Simulation summary

Within DD-r2SCANH with spin-orbit coupling, Ba3Y2O6 (space group I4/mmm) is found to have a theoretical energy gap of 5.0 eV. Li₅NS (space group I4₁md) was studied in HSE06, where its theoretical energy gap equals 3.2 eV.